Computed values

Calculations on the reaction In* + 3 F* + 3 CH4(g) → In vacancy + In(CH3)3(g) + 3 HF(g) at a top In atom (originally bonded to 3 O and 3 F) on fluorinated bixbyite In2O3(111), with 3.4 F per nm² (1.78 nm² cell) with rev-vdW-DF2//r²SCAN+rVV10 (remark: r2SCAN+rVV10 missed its lab check on which materials etch) yield an overall reaction energy per atom removed of 8.08 eV.